DFT results

[HSE] MgGeAl2In2O8 [Cm]: computed lowest direct band-gap energy E_dir = 3.872 eV
[HSE] Au2PSe [R-3m]: volume per atom = 18.5 Å3/atom